DFT results

fluorite CaF2, Y atom occupying a Ca lattice site, charge +1, atom: Ca with 8 F at 2.33 to 2.42 Å, 3.9 Å from the defect by HSE06 ΔSCF on r2SCAN geometries (remark: such values missed their lab check, which had only other elements) → change in calcium 2p binding energy from its perfect-crystal value 0.53 eV